Computed values

compound & space group & case & method & remark & result \\
\hline
interstitial In in a-Si:H with 10 at.% H & - & mean over the most stable site of each cell & DD-PBE0 on r²SCAN geometries & not checked against measurements; a learned potential made the glass; an electronic state is unsure; charge or spin leaves the guest in some cells; inside a band & transition level (+3/+1) above Ev -0.15 eV \\
Pca2_1 Hf0.5Zr0.5O2 (111) slab in vacuum (2 cation layers) & - & spontaneous polarization along c, Hf/Zr/Hf/Zr plane sequence, 1 OH⁻/45 Å² added to the + face, 1 H⁺/45 Å² to the − face & LDA on r²SCAN+rVV10 geometries & not checked against measurements & surface energy (mean of both faces, relative to the crystal and free H2O at 0 K) 1.1 J/m^2; energy with respect to the bulk monoclinic (P21/c) phase and isolated H2O at 0 K 846.8 meV per cation; ΔE_bulk of the parent phase relative to the m-phase (P21/c) 43.3 meV per cation; reaction energy ΔE per +/− charge pair deposited on the surfaces of the adsorbate-free slab, with H2O as reactant (negative if downhill) -1.925 eV \\
amorphous InGaZnO4 of low density (4.75 g/cm³) & - & O atom (bonded to 2 In and 2 Ga at 1.89 to 2.34 Å), defect-free, quenched sample 6 & r²SCAN with semicore states & such values missed their lab check; a learned potential made the glass & nuclear quadrupole coupling constant C_Q of ¹⁷O 1.74 MHz \\
CuAl2 & I4/mcm & Cr on Al's site & r²SCAN & - & Cr Bader charge 0.40 e; local magnetic moment on Cr 3.47 μ_B; relaxation volume ΔV_rel -0.7 Å3; shortest Cr-Cu interatomic distance 2.66 Å; shortest Cr-Al interatomic distance 2.68 Å \\
bond cleavage in gaseous AlFCl⁻ yielding AlCl⁻ and a neutral F atom & - & - & ωB97M-V//ωB97X-D3(BJ) & not checked against measurements & ΔE of dissociation at 0 K 6.70 eV \\
clean ruthenium (0001) surface & - & reaction Hf(NMe2)4 → C8H23HfN4* + H* (by C-H scission; Hf(NMe2)4 = tetrakis(dimethylamido)hafnium) at a full inhibitor layer of benzotriazole (bound by benzotriazole → C6H5N3*; 1.9 per nm²), slab cell with a surface area of 1.57 nm² & r²SCAN+rVV10 & not checked against measurements & saddle-point energy relative to the isolated reactants -0.58 eV; activation energy from the adsorbed state 0.83 eV; TS energy on the inhibited surface relative to that on the uninhibited surface, each at its best site 3.00 eV; reaction energy from the separated reactants to the adsorbed products -1.25 eV \\
first transition state in the aqueous cleavage of the Al-O bond of Al(OH)2(H2O)-OSi(OH)3 (a cluster model of a silicate of Al) by two HF & - & 3 further explicit waters, etchant at 1 mol/L, its parts already together, a path on which the metal first binds the new group; at this point: Al-F forms and H transfer & ωB97M-V/SMD//B3LYP-D4 & - & Wiberg bond index of the Al–O bond to the leaving group 0.59; IAO net charge q(Al) of the central atom 1.55 e; IAO partial charge of the leaving oxygen atom -1.07 e; Wiberg bond index of the forming Al–F bond 0.12 \\
O vacancy with added N near the amorphous Al2O3/amorphous InGa3Zn2O8 interface & - & a-InGa3Zn2O8 side of interface 1, d = 4.9 Å & HSE06 & one site in one model; not checked against measurements & energy gain on capture of a free N atom (positive if bound) without change of the charge state +1 3.26 eV; energy gain on capture of a free N atom (positive if bound) without change of the charge state 0 3.90 eV; energy required to remove the N atom to a free atom, with the Fermi level at the CBM of amorphous InGa3Zn2O8 4.25 eV \\
cubic gallium arsenide & - & titanium replacing gallium, q = +1, without phonon-carrier scattering & HSE06 (partly with r²SCAN force constants) + T-matrix and Boltzmann transport & the same calculation in r2SCAN missed its lab check on dopants that give free carriers; the defect's scattering is probably a little low; from a small supercell, whose images affect the defect strongly & threshold defect concentration (10% decrease in lattice thermal conductivity κ_lat, 300 K) 1.5e+19 per cm³; threshold defect concentration (50% decrease in lattice thermal conductivity κ_lat, 300 K) 2.1e+20 per cm³ \\
cyclo[C(CH2CH3)CH2CH2CH2CHCH] adsorbed on Mo(110) & - & - & rev-vdW-DF2 & - & minimum adsorbate–surface C–Mo distance 2.16 Å; minimum adsorbate–surface H–Mo distance 1.97 Å; length of the longest C-C bond within the adsorbed species 1.53 Å; internal C-H bond length of the adsorbate 1.17 Å \\
amorphous In-Ga-Zn oxide (In:Ga:Zn = 2:3:1) & - & O atom (bonded to 4 In at 2.12 to 2.45 Å), defect-free, quenched sample 2 & r²SCAN with semicore states & such values missed their lab check; a learned potential made the glass & nuclear quadrupole coupling constant C_Q of ¹⁷O 2.92 MHz \\
monoclinic HfO2 (P21/c) alloyed with Y and Ta at 6.25% and 6.25% of the metal sites, respectively & - & εxx = εyy = 0% referred to the polar phase's (001) plane, this phase's own lowest-energy orientation, one SQS realization, Hf28Y2Ta2O64 & r²SCAN+rVV10 & not checked against measurements & pseudocubic lattice parameter, shortest axis 5.030 Å; intermediate edge length of the pseudocubic cell 5.239 Å; longest pseudocubic lattice parameter 5.249 Å \\
SiH3CH3 adsorbed on the W(110) surface & - & - & rev-vdW-DF2 & this method missed its lab check on binding energies & G_ads (harmonic), 10 Pa, 200 °C -1.66 eV; G_ads (harmonic), 10 Pa, 300 °C -1.41 eV; G_ads (harmonic), 10 Pa, 400 °C -1.16 eV \\
SiMe3(NMe2) adsorbed on bare monoclinic HfO2(-111) & - & coverage 0.76 per nm², intact & RPBE-D3//r²SCAN+rVV10 & not checked against measurements & adsorption energy (negative if bound) -1.19 eV \\
NbIrSi & Pnma & r2SCAN structure, axes b < a < c & r²SCAN with spin–orbit coupling & - & Fermi velocity averaged over the Fermi surface 3.01 ×10⁵ m/s \\
OH-terminated amorphous SiO2 (4.1 OH nm⁻²) & - & HfCl4 adsorbed on a full inhibitor layer of butylphosphonic acid (bound by BuPO3H2 + OH* → PC4H10O3* + H2O; 3.4 per nm²), less one molecule per cell,, slab cell with a surface area of 1.45 nm² & rev-vdW-DF2//r²SCAN+rVV10 & not checked against measurements; one patch of a glass that a learned potential made; the slab has a lower form & molecular adsorption energy (negative if bound) -1.99 eV \\
gas-phase dissociative electron attachment e⁻ + SiH3Ph → SiH3 + Ph⁻ & - & - & ωB97M-V//ωB97X-D3(BJ) & not checked against measurements & minimum energy thermochemically required for the reaction at 0 K 3.08 eV \\
clean copper (111) surface & - & reaction HfCp(NMe2)3 → Hf(C5H5)(NMe2)2* + NMe2* (HfCp(NMe2)3 = (cyclopentadienyl)tris(dimethylamido)hafnium) at a full inhibitor layer of butanethiol (bound by BuSH → C4H9S* + ½ H2; 6.1 per nm²), less one molecule per cell,, supercell area 1.48 nm², p_gas = 10 Pa & transition-state theory on r²SCAN+rVV10 & not checked against measurements; a surface atom is drawn up, over an unknown barrier; from a constrained structure, not a true saddle; its electronic state is in doubt; the final products' energy is unknown; with estimated vibrations & log10 of the net turnover frequency in s⁻¹ at 150 °C, neglecting competing reactions -47.2; log10 of the net turnover frequency in s⁻¹ at 250 °C, neglecting competing reactions -39.2; log10 of the net turnover frequency in s⁻¹ at 350 °C, neglecting competing reactions -33.8 \\
fcc Ir(111) / δ-Ni2Si(010) junction & - & listed bottom to top, common cell with 11:2 surface unit cells, peak strain 2%, successive crystals' close-packed directions rotated 1° & PBEsol with spin–orbit coupling + Landauer transport & the same calculation in r2SCAN missed its lab check on sharp joins of pure metals; an idealized interface & resistance-area product 1.16 fΩ m²; mean electron reflection probability for incidence from the lower Ir 75.1 %; average reflection probability of electrons arriving from the overlying Ni2Si 31.1 %; area-normalized Landauer conductance 0.4563 ×10¹⁵ S/m² \\
gadolinium-doped Hf0.5Zr0.5O2 in the polar Pca2_1 phase, Gd on 6.25% of cation sites with compensating V_O on 1.56% of O sites & - & (111) film with εxx = εyy = +2% in the film plane, one quasirandom Hf15Zr15Gd2O63 supercell, monodomain, index 1 for the long axis, index 3 for the polarization direction relative to fluorite & r²SCAN & not checked against measurements & piezoelectric tensor element e33 -1.47 C/m2; piezoelectric tensor element e31 -2.85 C/m2; piezoelectric tensor element e32 -2.12 C/m2; piezoelectric tensor element e15 -0.45 C/m2; piezoelectric tensor element e24 0.67 C/m2 \\
gas-phase dissociative ionization e⁻ + SiH2Ph → SiHPh + H⁺ + 2 e⁻ & - & - & CCSD(T)//ωB97X-D3(BJ) & not checked against measurements & minimum energy thermochemically required for the reaction at 0 K 16.36 eV \\
the gas-phase silylation SiH2Cl2 + SiH2Cl2 → SiHCl2SiHCl2 + H2 & - & - & PBE0-D3(BJ)//ωB97X-D3(BJ) & not checked against measurements & activation enthalpy at 298 K relative to the separated reactants on the singlet surface 246.4 kJ/mol \\
gas-phase dissociative electron attachment e⁻ + Si(vinyl)3 → Si(vinyl)2⁻ + C2H3 & - & - & CCSD(T)//ωB97X-D3(BJ) & not checked against measurements & minimum energy thermochemically required for the reaction at 0 K 1.97 eV \\
tetragonal (P42/nmc) HfO2 with Gd on 3.12% of the cation sites and F on 1.56% of the anion sites & - & stress-free, one quasi-random Hf31GdO63F cell & GGA-PBEsol & not checked against measurements & pseudocubic lattice parameter, shortest axis 5.059 Å; intermediate edge length of the pseudocubic cell 5.059 Å; longest pseudocubic lattice parameter 5.181 Å \\
gas-phase reaction SiCl3(NEtMe) → SiCl3(NHMe) + C2H4 & - & - & ωB97M-V//PBE0-D3(BJ) & not checked against measurements & enthalpy of reaction at 298 K 77.0 kJ/mol; ΔrG (298 K, 1 bar) 26 kJ/mol; ΔrG (500 K, 1 bar) -9 kJ/mol; ΔrG (700 K, 1 bar) -44 kJ/mol \\
zinc-blende indium phosphide & F-43m & antimony replacing indium, charge state 0, 1×10²⁰ defects per cm³ & HSE06 (partly with r²SCAN force constants) + T-matrix and Boltzmann transport & the same calculation in r2SCAN missed its lab check; from a small supercell, whose images affect the defect strongly; the force constants are rough & mean defect scattering rate of 0.5 THz phonons 1.5 ns⁻¹; mean defect scattering rate of 1 THz phonons 91 ns⁻¹; mean defect scattering rate of 1.5 THz phonons 160 ns⁻¹; mean defect scattering rate of 2 THz phonons 63 ns⁻¹; mean defect scattering rate of 3 THz phonons 26 ns⁻¹ \\
an interstitial O2 molecule in amorphous In-Ga-Zn oxide (In:Ga:Zn = 2:1:1) & - & at a site beside a void where it rests at charge 0 as a triplet O2 molecule, with O bonded to Zn at 2.43 Å, and O bonded to no metal & HSE06 & a learned potential made the glass; not checked against measurements, and a related check on crystals missed; one site in one model & transition level (0/−2) below Ec 0.47 eV; acceptor level (0/−1) below Ec 0.11 eV; double acceptor level (−1/−2) below Ec 0.83 eV \\
B2H6 adsorbed on bare NiAl(110) & - & coverage 1.08 per nm², intact & rev-vdW-DF2 & partly dissociated, with a bond stretched by over 18%; at best metastable, as a reacted form is lower in r2SCAN+rVV10 & shortest H-Ni bond length between adsorbate and surface 1.54 Å \\
the reaction CH2NH2* → CHNH2* + H* on Rh(111) & - & - & r²SCAN+rVV10//rev-vdW-DF2 & not checked against measurements; the slab's lower magnetic state isn't used & ΔE_rxn (species adsorbed separately) -0.18 eV \\
[Zr(OH)3(H2O)3]+ in water & - & singlet state, distorted octahedral geometry & B3LYP-D4/C-PCM with no outer waters & - & oxygen–hydrogen bond length for the most positive hydrogen 0.971 Å; ZPE 281.1 kJ/mol; coordination number of the Zr center 6 \\
initially bare bixbyite In2O3(111), after replacing 1.7 O per nm² by 2 Cl each & - & removal of one surface atom as InCl3(g), 1.78 nm² cell & r²SCAN+rVV10 & not checked against measurements; an upper bound & E_rem, lowest value among the sites found, any ligands sourced from the surface 6.32 eV \\
gas-phase reaction CH3Cl → CH2Cl + H & - & - & a collision-limit estimate on CCSD(T)//PBE0-D3(BJ) & not checked against measurements & common logarithm of an upper bound on the high-pressure-limit rate constant in s⁻¹ at 200 °C -28.5; common logarithm of an upper bound on the high-pressure-limit rate constant in s⁻¹ at 300 °C -20.4; common logarithm of an upper bound on the high-pressure-limit rate constant in s⁻¹ at 400 °C -14.7 \\